Calculated properties

crystal; space group; system; functional; band-gap energy of the bands employed, from HSE06 with spin-orbit coupling (SOC) [eV]
NaSbI4; P2/c; temperature: 600, bands: hse06, carriers: holes, doping: 19; r2SCAN's bands fitted to HSE06's (with spin-orbit coupling); 2.34
cinnabar-type mercuric selenide; -; -; r2SCAN's bands fitted to HSE06's (with spin-orbit coupling); 1.23